Simulation summary

Task: estimate the HSE result for Na2PbSiSe4 [I-42m, No. 121].
Answer: theoretical smallest direct gap 2.914 eV